Within HSE06, N on Si's site near the interface of pseudomorphic Si0.75Ge0.25 on Si(001) (0.3 Å into the Si0.75Ge0.25 from interface 1, at a site bonded to 1 Ge + 3 Si) (remark: one site in one model; this method missed its lab check) is found to have an A_iso(73Ge) of the atom with the highest spin population, q = 0 of -111.8 MHz. Within HSE06, a regular Si-Si bond with added 2 H near the interface of SiO2 on Si0.75Ge0.25(001) strained to Si (1.5 Å into the Si0.75Ge0.25 from interface 1) (remark: one site in one model; this method missed its lab check) is found to have an A_iso(73Ge) of the atom with the highest spin population, q = +1 of -120.1 MHz.